DFT results

With LAK on r2SCAN geometries, we obtain for an In atom (neighbours O at 2.04, 2.08, 2.15, 2.19 and 2.28 Å; nearest metal Ga at 2.93 Å; 3.85 Å from the defect) at interstitial H (charge 0; as H on metal; nearest metals Zn at 1.8 Å, Ga at 2.3 Å, Zn at 2.4 Å, Ga at 2.5 Å and Ga at 3.3 Å) in amorphous InGaZnO4 (cooled at 270 K/ps) (remark: a learned potential made the glass; the structure isn't a minimum in HSE06; this form is never the stable one in HSE06) a s-orbital spin population in the atom's PAW sphere of 0.001 electrons, a p-orbital spin population in the atom's PAW sphere of 0.000 electrons and a d contribution to the atomic spin moment inside the PAW sphere of 0.001 electrons.